Simulation summary

According to PBE, Zr2As3NS12 in Pm (remark: doubtful) has a hole mass (harmonic mean over directions) of 1.018 m_e. At the PBEsol level, CrF2 in P21/c (+0.75% uniaxial strain along [100]) (remark: doubtful) shows a hole mass (harmonic mean over directions) of 5.896 m_e. At the rSCAN level, YGa5N6 in P-3m1 shows a hole mass (harmonic mean over directions) of 0.987 m_e. According to RPBE, Ba2LaTaO6 in C2/m (+1% biaxial strain in the (001) plane) has a hole mass (harmonic mean over directions) of 1.792 m_e.